Computed values

Formula  Symmetry  Case  Theory  Remark  Result
4H-SiC  P63mc  interstitial C next to interstitial H, 4H polytype, charge 0, spin 1/2, about Cs symmetry, nucleus: H with 1 C at 1.09 Å, part of the defect, 2.04 Å from the atom with the most spin  HSE  -  isotropic ¹H hyperfine coupling a -6.22 MHz; axial ¹H hyperfine coupling b (A∥ = a + 2b) 3.58 MHz; net spin on the atom (in its Voronoi cell) 0.005 electrons; net s spin on the atom (in its PAW sphere) -0.001 electrons; net p spin on the atom (in its PAW sphere) 0.001 electrons
α-quartz silica  -  substitutional As on the Si site next to H in an interstitial position, charge -1, spin 1/2, about C1 symmetry, nucleus: H with 1 O at 0.97 Å, part of the defect, 2.55 Å from the atom with the most spin  PBEsol on HSE06 geometries  this charge is never the stable one  isotropic ¹H hyperfine coupling a -0.15 MHz; axial ¹H hyperfine coupling b (A∥ = a + 2b) 3.74 MHz; net spin on the atom (in its Voronoi cell) 0.017 electrons
monoclinic hafnium oxide  P2$_1$/c, monoclinic  F in an interstitial position next to H in an interstitial position, charge -1, spin 1/2, about C1 symmetry, nucleus: H with 1 O at 0.97 Å and 1 Hf at 2.42 Å, part of the defect, 2.42 Å from the atom with the most spin  r²SCAN on HSE06 geometries  this charge is never the stable one  isotropic ¹H hyperfine coupling a 11.1 MHz; axial ¹H hyperfine coupling b (A∥ = a + 2b) 1.76 MHz; net spin on the atom (in its Voronoi cell) 0.013 electrons
β-Si3N4  P63/m  Si on N's site next to interstitial H, charge +1, spin 1/2, on the N site with 3 Si at a mean 1.74 Å, about Cs symmetry, nucleus: H with 1 Si at 1.47 Å, part of the defect, 1.47 Å from the atom with the most spin  HSE  this charge is never the stable one  isotropic ¹H hyperfine coupling a -14.7 MHz; axial ¹H hyperfine coupling b (A∥ = a + 2b) 3.78 MHz; net spin on the atom (in its Voronoi cell) 0.002 electrons; net s spin on the atom (in its PAW sphere) -0.004 electrons
silicon-I  -  substitutional Au impurity next to H in an interstitial position, charge +1, spin 1/2, about C1 symmetry, nucleus: H with 1 Si at 1.65 Å and 1 Au at 1.73 Å, part of the defect, 2.83 Å from the atom with the most spin  HSE  -  isotropic ¹H hyperfine coupling a -16.5 MHz; axial ¹H hyperfine coupling b (A∥ = a + 2b) 2.61 MHz; net spin on the atom (in its Voronoi cell) 0.026 electrons; net s spin on the atom (in its PAW sphere) -0.004 electrons; net p spin on the atom (in its PAW sphere) 0.001 electrons
sapphire (alumina)  -  H in an interstitial position next to H in an interstitial position, charge +1, spin 1/2, about C1 symmetry, nucleus: H with 1 O at 1.06 Å and 1 H at 1.14 Å, part of the defect, 1.14 Å from the atom with the most spin  HSE  this charge is never the stable one  isotropic ¹H hyperfine coupling a 47.2 MHz; axial ¹H hyperfine coupling b (A∥ = a + 2b) 47.0 MHz; net spin on the atom (in its Voronoi cell) 0.083 electrons; net s spin on the atom (in its PAW sphere) 0.015 electrons; net p spin on the atom (in its PAW sphere) 0.024 electrons